Within DFT-r2SCAN, melt-quenched amorphous Si0.94Sr0.06O0.48N0.97 (remark: a learned potential made the glass) is found to have a static dielectric constant of 7.98. amorphous Si64Zr17Ca10Al9 oxynitride with 28% N was studied in DFT-r2SCAN (remark: a learned potential made the glass), where its static dielectric constant equals 8.65. Within DFT-r2SCAN, amorphous Zn42Zr30In28 oxide (remark: a learned potential made the glass) is found to have a static dielectric constant of 17.6. Within DFT-r2SCAN, melt-quenched amorphous Al0.65La0.35O1.5 (remark: a learned potential made the glass) is found to have a static dielectric constant of 15.9. Within DFT-r2SCAN, melt-quenched amorphous Te59Si41 (remark: a learned potential made the glass) is found to have a static dielectric constant of 11.8. melt-quenched amorphous Al0.68Si0.2La0.12O1.33N0.18 was studied in DFT-r2SCAN (remark: a learned potential made the glass), where its static dielectric constant equals 10.2. Within DFT-r2SCAN, melt-quenched amorphous Al2O3/SiO2-doped HfO2 (10.5 mol% Al2O3 and 7.7 mol% SiO2) (remark: a learned potential made the glass) is found to have a static dielectric constant of 16.0. melt-quenched amorphous Se40Sb23Te22Ge15 was studied in DFT-r2SCAN (remark: a learned potential made the glass), where its static dielectric constant equals 23.0. melt-quenched amorphous In2O3-ZnO-Ga2O3-SnO2 (29 mol% ZnO, 9.7 mol% SnO2 and 8.9 mol% Ga2O3, balance In2O3) was studied in DFT-r2SCAN (remark: a learned potential made the glass), where its static dielectric constant equals 15.4. Within DFT-r2SCAN, melt-quenched amorphous Al0.64Zr0.29Si0.07O1.06N0.41 (remark: a learned potential made the glass) is found to have a static dielectric constant of 13.4. melt-quenched amorphous Si42H26N22O10 (ρ = 2.131 g/cm³) was studied in DFT-r2SCAN (remark: a learned potential made the glass), where its static dielectric constant equals 7.33. amorphous As32Ge10S58 was studied in DFT-r2SCAN (remark: a learned potential made the glass), where its static dielectric constant equals 7.84. melt-quenched amorphous Si0.59Al0.41O1.11N0.45 was studied in DFT-r2SCAN (remark: a learned potential made the glass), where its static dielectric constant equals 6.97. Within DFT-r2SCAN, amorphous Hf65Zr35 oxide (remark: a learned potential made the glass) is found to have a static dielectric constant of 20.5. melt-quenched amorphous Te42As40Se18 was studied in DFT-r2SCAN (remark: a learned potential made the glass), where its static dielectric constant equals 17.8. Within DFT-r2SCAN, SiMgOxNy glass (Si:Mg = 63:37, O:N = 37:63) (remark: a learned potential made the glass) is found to have a static dielectric constant of 9.17. Within DFT-r2SCAN, melt-quenched amorphous Al2O3-SiO2 (37 mol% Al2O3, balance SiO2) (remark: a learned potential made the glass) is found to have a static dielectric constant of 6.14. melt-quenched amorphous Se41Ge31Ga28 was studied in DFT-r2SCAN (remark: a learned potential made the glass), where its static dielectric constant equals 15.9. melt-quenched amorphous HfO2-WO3-Al2O3 (40.9 mol% WO3 and 10.5 mol% Al2O3, balance HfO2) was studied in DFT-r2SCAN (remark: a learned potential made the glass), where its static dielectric constant equals 12.5. Within DFT-r2SCAN, melt-quenched amorphous Al2O3-B2O3-SiO2 (30.5 mol% SiO2 and 16.9 mol% B2O3, balance Al2O3) (remark: a learned potential made the glass) is found to have a static dielectric constant of 6.41. melt-quenched amorphous Hf0.43Zr0.35Al0.22O1.72N0.11 was studied in DFT-r2SCAN (remark: a learned potential made the glass), where its static dielectric constant equals 18.4. Within DFT-r2SCAN, melt-quenched amorphous HfO2-ZrO2-Al2O3-SiO2 (29.6 mol% ZrO2, 10.6 mol% SiO2 and 5.8 mol% Al2O3, balance HfO2) (remark: a learned potential made the glass) is found to have a static dielectric constant of 16.7. melt-quenched amorphous Na2O-doped SiO2 (13 mol% Na2O) was studied in DFT-r2SCAN (remark: a learned potential made the glass), where its static dielectric constant equals 4.73. amorphous Si67La28Al5 oxynitride with 19% N was studied in DFT-r2SCAN (remark: a learned potential made the glass), where its static dielectric constant equals 10.1. melt-quenched amorphous Si56N39O5 (ρ = 2.488 g/cm³) was studied in DFT-r2SCAN (remark: a learned potential made the glass), where its static dielectric constant equals 10.5. amorphous Sn40Zn36In24 oxide was studied in DFT-r2SCAN (remark: a learned potential made the glass), where its static dielectric constant equals 15.1. melt-quenched amorphous Nb2O5-TiO2-WO3 (37.6 mol% TiO2 and 12 mol% WO3, balance Nb2O5) was studied in DFT-r2SCAN (remark: a learned potential made the glass), where its static dielectric constant equals 27.1. melt-quenched amorphous SiO2-SrO-Al2O3 (33 mol% SrO and 3.1 mol% Al2O3, balance SiO2) was studied in DFT-r2SCAN (remark: a learned potential made the glass), where its static dielectric constant equals 7.38. Within DFT-r2SCAN, melt-quenched amorphous Al0.59Zr0.26Hf0.1Y0.05O0.74N0.63 (remark: a learned potential made the glass) is found to have a static dielectric constant of 17.4. melt-quenched amorphous ZrO2-Al2O3-SiO2-HfO2 (19.7 mol% SiO2, 15.6 mol% Al2O3 and 6.9 mol% HfO2, balance ZrO2) was studied in DFT-r2SCAN (remark: a learned potential made the glass), where its static dielectric constant equals 15.1. Within DFT-r2SCAN, amorphous Ga53Zn33W14 oxide (remark: a learned potential made the glass) is found to have a static dielectric constant of 11.9. Within DFT-r2SCAN, melt-quenched amorphous Se48Ge40Sb12 (remark: a learned potential made the glass) is found to have a static dielectric constant of 20.3.